Computed values

LuTaP2 (P6_3/mmc, No. 194) by DFT (PBEsol) → E_form -1.2 eV per atom
Ni5Al3 (Cmmm, No. 65), biaxial ε∥ = +3%, (010) plane by CHGNet 0.3.0 (machine-learned potential) (remark: doubtful: it relaxed to a cell whose proportions differ from the given one's by over 8%) → V/N 12 Å^3/atom